DFT results

- Mn2TeO6 (P312, No. 149): r2SCAN calculated band gap 1.25 eV
- K3AsTe4 (Pnma, No. 62): r2SCAN+rVV10 (remark: the crystal is unstable) energy given off on taking up O2 6.23 eV per molecule
- BiAgCa2 (Fm-3m, No. 225): r2SCAN volume 27.8 Å³ per atom
- PaOF3 (Cm, No. 8): r2SCAN+rVV10 net magnetic moment 0.00 μB per atom